Simulation summary

| Crystal | Space group | Case | Functional | Remark | Mean spacing of the layers [Å] |
|---|---|---|---|---|---|
| TiSnS2Se2 | C2/m, no. 12 | - | PBE+D3(BJ) | - | 5.760 |
| ordered Ta0.5Nb0.5SSe | C2/m, no. 12 | - | PBE+D3(BJ) | - | 6.193 |
| BiSbTe3 | P2/m | - | PBE+D3(BJ) | - | 10.03 |
| SnSTe | Pm, no. 6 | - | PBE+D3(BJ) | - | 12.20 |
| SbGaSe2Te | Cm | - | PBE+D3(BJ) | - | 9.312 |
| HfTaS2Te2 | P2/m, no. 10 | - | r²SCAN+D3(BJ) | - | 6.517 |
| Bi4Sb2Te9 | C2/m, no. 12 | - | r²SCAN+D3(BJ) | - | 10.50 |
| ordered Sb2Se0.5Te2.5 | P2/m, no. 10 | - | r²SCAN+D3(BJ) | - | 10.27 |
| Mo3SSe3Te2 | Cm, no. 8 | - | PBE+D3(BJ) | - | 6.573 |
| Sn3PtSe8 | C2/m | - | rev-vdW-DF2 | - | 5.885 |
| HfSnSe3Te | Cm, no. 8 | - | PBE+D3(BJ) | - | 6.219 |
| SiH | P-3m1, no. 164 | ultrathin sheet, 5-layer | r²SCAN+D3(BJ) | doubtful | 4.931 |
| SnPtS2Se2 | P2/m, no. 10 | - | PBE+D3(BJ) | - | 5.397 |
| Hf3S5Te | Cm | - | PBE+D3(BJ) | - | 6.047 |
| ordered InSe0.5S0.5 | Pm, no. 6 | - | r²SCAN+D3(BJ) | - | 8.307 |
| SnGe3AsS2Cl | Pm | - | rev-vdW-DF2 | - | 10.31 |
| GeSSe | P2/m, no. 10 | - | PBE+D3(BJ) | - | 5.878 |
| BiSbSeTe2 | C2/m, no. 12 | - | PBE+D3(BJ) | - | 9.850 |
| ordered W0.5Mo0.5S2 | Cm, no. 8 | - | PBE+D3(BJ) | - | 6.007 |
| In5GaTe2Se4 | Cm, no. 8 | - | PBE+D3(BJ) | - | 8.383 |
| GaTaTe4 | P2/m, no. 10 | - | PBE+D3(BJ) | - | 6.230 |
| Ga4TeSeS2 | Cm | - | r²SCAN+D3(BJ) | - | 8.021 |
| InSb3Se3Te3 | Cm, no. 8 | - | PBE+D3(BJ) | - | 9.610 |
| HfPt2S6 | C2/m, no. 12 | - | PBE+D3(BJ) | - | 5.458 |